shorted metal-ferroelectric-metal structure of Pca2_1 Hf0.5Zr0.5O2(001) with O-terminated RuO2(100) as top and bottom electrodes, 8 cation planes thick, ordered alloy, rutile RuO2 strained to fit the film, abrupt single-domain model, polarization counted from cubic fluorite, with 1/2 O added for each outermost cation at its top interface, polarized toward the top interface, at the interface that the polarization points away from / r2SCAN+rVV10 (remark: not checked against measurements) / surface density of contacts between the film's Zr and the electrode's O: 5.0 per nm² / d_min(Zr_film–O_electrode): 2.19 angstrom / ⟨d⟩ of Zr(film)–O(electrode) contacts: 2.35 angstrom / surface density of contacts between the film's Zr and the electrode's Ru: 7.6 per nm² / d_min(Zr_film–Ru_electrode): 2.97 angstrom / ⟨d⟩ of Zr(film)–Ru(electrode) contacts: 3.39 angstrom